Computed values

compound & symmetry & case & theory & isotropic surface stress f (tensile positive) [N/m] \\
\hline
HgZn3Te4 & Pmn21 & (110) surface, ending in HgTe over ZnTe & r²SCAN+rVV10 & 0.1 \\
EuC$_{2}$ (europium dicarbide) & I4/mmm & (101) slab, terminated by a half layer of C over a half layer of C and Eu & DFT-r2SCAN & -0.7 \\
Zr$_{2}$TaC$_{2}$ & C2/c & (010) slab, terminated by a half layer of Zr over a half layer of Zr and ZrC$_{2}$ & DFT-r2SCAN & 0.3 \\
Ca$_{2}$Mg$_{2}$As$_{3}$ & C2/m & (10-1) slab, terminated by Mg over CaAs$_{2}$ & DFT-r2SCAN & 0.8 \\
TlGdTe$_{2}$ & R-3m & (10-17) slab, terminated by a half layer of Tl over Te & r²SCAN+rVV10 & 0.2 \\
CsCuS$_{4}$ & P2$_{1}$2$_{1}$2$_{1}$ & (010) slab, terminated by S over CuS & r²SCAN+rVV10 & 0.0 \\
ScTaN$_{2}$ & P6$_{3}$/mmc & (10-10) slab, terminated by Ta (out of TaN$_{2}$) over 2 N (out of TaN$_{2}$) and 2 Sc & DFT-r2SCAN & 3.4 \\
NiSbF & Pmmn & (100) slab, terminated by NiSbF over NiSbF & DFT-r2SCAN & -1.2 \\
B-type gadolinium sesquioxide & - & (20-1) slab, terminated by O over O and 2 Gd & DFT-r2SCAN & 2.5 \\
Rh$_2$PrP$_2$ & P4/nmm & (101)-oriented surface, outermost layer half a plane of Pr, subsurface RhP & DFT-r2SCAN & 1.9 \\
HfNb$_{5}$C$_{4}$ & C2/m & (001) slab, terminated by a half layer of Nb over Nb and C & DFT-r2SCAN & 0.7 \\
Sr$_{2}$CrN$_{3}$ & P-1 & (001) slab, terminated by N over Sr & DFT-r2SCAN & 1.0 \\